First-principles data

compound, space group, system, theory, remark, result
trigonal TiPt2S2Se4, "P3m1, no. 156", -, r2SCAN+rVV10, -, "near-Fermi-level density of states (DOS, window half-width ≈ 0.2 eV) 0.205 states/eV per atom"
trigonal InGa2PSb2, "P3m1, no. 156", P = 6 GPa, HSE06 hybrid DFT, -, calculated band gap Eg 0.00 eV
B3NP2, Imm2, "+3% uniaxial strain along [010], other dimensions held", r2SCAN meta-GGA, -, "total energy per atom referenced to zero strain 13.23 meV atom⁻¹; σ (uniaxial, tension positive) 14.54 GPa"
orthorhombic InAl2PAs2, "Immm, no. 71", -, HISS+SOC, -, calculated band gap Eg 0.00 eV
rhombohedral AsSb3Se2Te4, "R3m, no. 160", -, HSE06+D3(BJ), -, calculated band gap Eg 0.36 eV
orthorhombic Sr2IrCuN2, "Pmmm, no. 47", with the lattice vectors of Ca2IrCuN2, WC, -, "near-Fermi-level density of states (DOS, window half-width ≈ 0.2 eV) 0.311 states/eV per atom"
tetragonal NbTa2W3, "P4/mmm, no. 123", -, r2SCAN meta-GGA, -, c-axis resistivity–mean free path product 7.236 10⁻¹⁶ Ω m²
rhombohedral LiSc2TaO6, "R3, no. 146", ε_biax = +0.75% in the (0001) plane, HSE06 hybrid DFT, -, unit-cell parameter a 5.316 Å; unit-cell parameter c 14.34 Å; ρ 5.306 g cm⁻³; average nearest-neighbor distance 2.001 Å; minimum first-shell distance around Ta 1.926 Å; maximum first-shell Ta–neighbour separation r_max 2.065 Å
cubic LiScAuAl, "F-43m, no. 216", -, rev-vdW-DF2, -, elastic stiffness constant C44 86.02 GPa; Poisson's ratio from the Hill-averaged bulk and shear moduli 0.244; isotropic aggregate VP 4.968 km s⁻¹; polycrystalline transverse sound velocity 2.889 km s⁻¹; Debye temperature ΘD from the average sound velocity 375.7 K
Pt4NiAu, P4/mmm, -, MACE-MPA-0 (machine-learned potential), without LO-TO splitting, highest optical phonon frequency at Γ 224 cm^-1
hexagonal CaAg3Si2, "P6/mmm, no. 191", -, PET-OMat-S (machine-learned potential), -, incompressibility 74 GPa
Cs5AgBr4, I4/mmm, -, r2SCAN+D4, -, cell volume per atom 49.1 Å³/atom